Calculated properties

gaseous Ga(OAc)2, name: bis(acetato)gallium by ωB97M-V//ωB97X-D3(BJ) -> cation energy change on optimisation from the neutral molecule's geometry -1.70 eV, energy of the relaxed, rearranged anion relative to the anion at the neutral geometry -1.07 eV
amorphous Si3N4 surface with 4.3 NH2 nm⁻² and 4.3 NH nm⁻², methoxo(methyl)bis(methylcyclopentadienyl)hafnium adsorbed on a full inhibitor layer of butanal (bound by butanal → C4H8O*; 0.9 per nm²), 1.16 nm² cell by r²SCAN+rVV10 (remark: not checked against measurements; one patch of a glass that a learned potential made; the slab has a lower form) -> molecular adsorption energy (negative if bound) -1.07 eV
wurtzite GaN alloyed with La at 8.33% of the cation sites, (0001) film at +2% biaxial strain, one quasi-random Ga44La4N48 cell, uniform polarization reversal through the layered hexagonal structure by PBEsol (remark: not checked against measurements) -> switching barrier Eb 405.9 meV per formula unit, E_reversed − E_initial (dopants fixed in place) 1.2 meV per formula unit, spontaneous polarisation along c, taken as half the switched charge 118.2 μC cm⁻²
hydroxylated α-Al2O3(0001), with 15.3 bridging OH per nm², reaction O-H* + TaCl5 → O-TaCl4* + HCl (first ligand exchange), 1.37 nm² cell by rev-vdW-DF2//r²SCAN+rVV10 (remark: r2SCAN+rVV10 missed its lab check on barriers; a lower path may exist) -> reaction barrier starting from an intermediate, E_act 0.81 eV, ΔE‡ measured from the infinitely separated reactants -0.75 eV, backward barrier from an intermediate 0.63 eV, max(Ej − Ei) over all states i and later states j of the reaction path, including the desorbed state 0.89 eV